Computed values

## t-ZrO2, +1% axial strain in the [110] direction
PBE0@PBE results
calculated band-gap energy: 6.70 eV
experiment: unstrained ZrO2 (tetragonal, P42/nmc): band gap = 5.8 eV